DFT results

compound	system	theory	remark	charge state with the lowest formation energy at every Fermi level in the InP gap [e]
interstitial H near the interface of HfO2 on In-terminated InP(001)	1.3 Å into the InP from interface 2, the lower cation-terminated (001) face of InP against HfO2, bonded to 1 O at charge +1, bonded to 1 Hf + 1 In at charge -1	HISS	one site in one model; shallow levels aren't counted; its depth differs with its charge	1